Computed values

a freestanding (001)-oriented Hf$_{0.5}$Zr$_{0.5}$O$_2$ thin film 12 cation layers thick, cut from the ferroelectric orthorhombic Pca2_1 phase (polar axis [001], Hf planes alternating with Zr planes, adsorbed F⁻ (positive face) and F on O sites (negative face), each at a coverage of 1 per 26 Å²) was studied in PBEsol on r2SCAN+rVV10 geometries (remark: not checked against measurements; rough, as the bare film leaves this phase), where its energy change from the bare film (per pair of charges put on the faces, taking up HF and giving off H2O, negative if favorable) equals -2.068 eV.

a t-HfO$_2$ (110) slab in vacuum (P42/nmc, 6 cation layers) (Miller indices referred to a 3.6 × 3.6 × 5.2 Å cell, 2 NH$_3$ adsorbed per 26 Å² surface cell on each side) was studied in PBEsol on r2SCAN+rVV10 geometries (remark: not checked against measurements; the film left that phase as it relaxed, and what it became depends on the search; the phase may yet survive in DFT; the bare film was held to its symmetry), where its energy change from the bare film (per NH3 taken up, negative if favorable) equals -1.366 eV.

a freestanding (001)-oriented ZrO$_2$ thin film 6 cation layers thick, cut from the ferroelectric orthorhombic Pca2_1 phase (27 Å² surface cell, each face with 1 O replaced at 2 F per O, polar along [001], faces identified by polarization as cut) was studied in one-shot HSE06 on r2SCAN+rVV10 orbitals and geometries (remark: not checked against measurements; the film left that phase as it relaxed, and what it became depends on the search; rough, as the bare film leaves this phase), where its energy change from the bare film (per O replaced by 2 F, taking up HF and giving off H2O, negative if favorable) equals -2.923 eV.